* BiPtS in #198, (001)-oriented surface, 9.4 Å thin film: HSEsol+SOC DOS within ~0.2 eV of EF 0.235 states/eV per atom
* CrPdNa2F7 in #74: r2SCAN meta-GGA (remark: doubtful: a missing or small moment may come from starting with too little spin, or none) total magnetic moment per atom 0.2 μB/atom
* LiScTe2 in Pnnm: HISS+SOC calculated energy band gap 1.1 eV
* Au2IrMg3 in #123, (110)-oriented surface, 11.0 Å thin film: r2SCAN+SOC (remark: doubtful: it includes the strain energy of another functional's geometry) surface energy per unit area 1.3 J m⁻²